DFT results

- CoNi3 [I4/mmm, #139], ε_[001] = +3%, uniaxial: DFT (PBEsol) average transverse strain -0.989 %
- HfZrNb2O8 [C222, #21]: r2SCAN meta-GGA theoretical density 5.920 g/cm3, average distance from each atom to its closest neighbor 2.044 Å, lattice parameter a 5.639 Å, b-axis lattice constant 10.29 Å, c 5.641 Å, average distance from the Nb site to its 6 nearest neighbors 2.051 Å